Simulation summary

DFT (PBEsol) gives MgCdAs2O7 (space group C2) (on the lattice of MgZnAs2O7) a theoretical band gap E_g of 2.24 eV.